Computed values

Calculations on [Al(OH)3(H2O)2] in water (trigonal-bipyramidal geometry, singlet state) with B3LYP-D4/C-PCM with no outer waters yield a highest harmonic vibrational frequency of 3852 cm^-1.

Calculations on CH3NH2 adsorbed on the Ru (10-11) facet with RPBE//rev-vdW-DF2 (remark: the same calculation in rev-vdW-DF2 missed its lab check on binding energies) yield a harmonic free energy of adsorption at 10 Pa and 200 °C of 0.50 eV, a harmonic free energy of adsorption at 10 Pa and 300 °C of 0.74 eV and a harmonic free energy of adsorption at 10 Pa and 400 °C of 0.97 eV.